Computed values

Sc adatom on free-standing 1H-MoTe2 monolayer with a Mo monovacancy, where it lands by r²SCAN+rVV10 (remark: this method missed its lab check) -> distance from the sheet's mid-plane 3.07 Å
Ta_Hf–N_O pair at the (100) 180° domain wall in Pca2₁ HfO2, with the tetragonal pattern reversed and the polar layers in register, charge 0, defect at (0, 0, 0) and (0.25, -0.25, 0.25) of the non-polar parent's cell, 3-fold O site, one defect per 51 Å² of wall by r²SCAN on r²SCAN+rVV10 geometries (remark: not checked against measurements; the wall slides freely from some places) -> binding energy to the wall (positive if they attract) 0.109 eV
amorphous InGaZnO4, In atom (neighbours O at 2.11, 2.12, 2.19, 2.19 and 2.30 Å; nearest metal Zn at 3.09 Å; 4.18 Å from the defect) at an O vacancy with one H 2.7 Å away (charge 0; as H on metal; the missing O was bonded to 1 In, 1 Ga and 1 Zn; the metals nearest to the vacant site are In at 2.0 Å, Zn at 2.1 Å, Zn at 2.3 Å, Zn at 3.1 Å and In at 3.2 Å) by HSE06 on r²SCAN geometries (remark: not checked against measurements; a learned potential made the glass; the structure isn't a minimum in HSE06; it may ionize in a larger cell; this method's Ga and In couplings were 30 to 70% too small in two measured radicals; the isotropic part lacks core polarization; this form is never the stable one in HSE06) -> isotropic ¹¹⁵In hyperfine coupling 111 MHz, principal ¹¹⁵In hyperfine value (smallest in size) 110 MHz, principal ¹¹⁵In hyperfine value (middle in size) 110 MHz, principal ¹¹⁵In hyperfine value (largest in size) 113 MHz
HfZrO4 (Pc), tungsten–aluminum defect pair (W_Hf–Al_Zr), polar orthorhombic phase, Hf and Zr in alternate (001) planes, charge 0, spin 1/2, about C1 symmetry, nucleus: Hf with 7 O at 2.03 to 2.35 Å, 3.51 Å from the atom with the most spin by HSE (remark: hardly checked against measurements for such a metal; the isotropic part lacks core polarization) -> principal ¹⁷⁷Hf hyperfine value (smallest in size) 16.1 MHz, principal ¹⁷⁷Hf hyperfine value (middle in size) 16.6 MHz, principal ¹⁷⁷Hf hyperfine value (largest in size) 18.8 MHz
amorphous mixed oxide of indium, gallium and zinc in the atomic proportions 1:2:1, O atom (bonded to 3 Ga; 3.27 Å from the defect) at an O vacancy (charge +2; the missing O was bonded to 2 In, 1 Ga and 1 Zn; nearest metals Ga at 2.1 Å, In at 2.3 Å, Zn at 2.6 Å, In at 3.1 Å and Zn at 3.3 Å) by LAK on r²SCAN geometries (remark: such values missed their lab check; a learned potential made the glass) -> quadrupole coupling C_Q of ¹⁷O 4.35 MHz
a-Ga-Zn-O (cation ratio Ga:Zn = 5:1), Ga atom (bonded to 5 O; to 4 O without the defect; 1.47 Å from the defect) at an O vacancy (charge +2; the missing O was bonded to 3 Ga; nearest metals Ga at 1.5 Å, Ga at 2.0 Å, Ga at 2.8 Å, Ga at 3.0 Å and Ga at 3.4 Å) by HSE06 on r²SCAN geometries (remark: such values missed their lab check; a learned potential made the glass) -> quadrupole coupling C_Q of ⁷¹Ga -16.1 MHz
amorphous In-Ga oxide (In:Ga = 1:5), O atom (bonded to 3 Ga; 2.26 Å from the defect) at an O vacancy (charge +2; the missing O was bonded to 1 In and 2 Ga; nearest metals In at 1.9 Å, Ga at 2.0 Å, Ga at 2.6 Å, Ga at 2.7 Å and In at 3.3 Å) by r²SCAN (remark: such values missed their lab check; a learned potential made the glass; includes a lasting rearrangement of the glass) -> quadrupole coupling C_Q of ¹⁷O 6.24 MHz, field-gradient asymmetry η 0.29
vacant O site near the boundary between non-crystalline ZrO2 and non-crystalline SiO2, 0.6 Å into the amorphous ZrO2 from interface 2, at a site bonded to 1 Si + 2 Zr by r²SCAN (remark: one site in one model; one charge is only metastable; the glass itself may hold the carrier; includes a wider rearrangement of the stack; not converged with the cell's size; the same calculation in HSE06 missed its lab check) -> transition level above valence band of amorphous ZrO2 (-1/-2) 4.14 eV
substitutional chlorine impurity (Cl_O) in amorphous In-Ga-Zn-O of composition In:Ga:Zn = 1:1:2, at an O site originally bonded to Zn at 1.94 Å, Zn at 2.00 Å, In at 2.12 Å, Ga at 2.14 Å by HSE06 (relaxed in HSE06) (remark: a learned potential made the glass; not checked against measurements; one site in one model; includes a lasting rearrangement of the glass) -> reaction energy of filling the O vacancy (negative if favourable) (from ½Cl2, charge 0 when empty and +1 when filled, Fermi level at the conduction band minimum) -1.89 eV, reaction energy of filling the O vacancy (negative if favourable) (from ½Cl2, charge +2 when empty and +1 when filled, Fermi level at the conduction band minimum) -3.09 eV
α-cristobalite SiO2(101) slab with single (Q3) silanols at a coverage of 4.9 nm⁻², surface O atom (bonded to Si, and to In of the adsorbate; 0.4 Å below the adsorbate-free surface's top heavy atom) beside the adsorbed product of the step O-InCl2* + Sb(SiMe3)3 → O-InCl(Sb(SiMe3)2)* + SiMe3Cl (earlier: InCl3 monomer binds at O-H and loses Cl as HCl), coverage 0.61 per nm² by PBEsol ΔSCF on r²SCAN+rVV10 geometries (remark: its lab check passed, but had no case like this; the product may have lower forms; less sure, as electrons probably drifted into a level that the hole pulls down) -> core-level O 1s binding energy (from the vacuum level of the adsorbate-free surface, calibrated to one measured line) 536.09 eV, core-level O 1s binding-energy shift (relative to the substrate's own line) -1.86 eV
4H-polytype SiC(0001) carrying one H on every surface Si atom, reaction Si-H* + ZnEt2 → Si-ZnEt* + C2H6 (ligand exchange on a hydrogen-ended surface), 0.98 nm² cell by transition-state theory on HSE06-D3(BJ)//r²SCAN+rVV10 with a ωB97M-V cluster correction (remark: not checked against measurements; on the hexagonally stacked one of this polytype's two terraces) -> log10 of the rate constant of crossing the barrier in s⁻¹ (from the adsorbed state, 300 °C) -4.4, log10 of the rate constant of crossing the barrier in s⁻¹ (from the adsorbed state, 400 °C) -1.9
CH2CHCCH/Ir(100) by detailed balance with unit sticking on rev-vdW-DF2 (remark: this method missed its lab check on binding energies) -> log10 of the desorption rate constant in s⁻¹ (200 °C) -28.2, log10 of the desorption rate constant in s⁻¹ (300 °C) -19.9, log10 of the desorption rate constant in s⁻¹ (400 °C) -14.1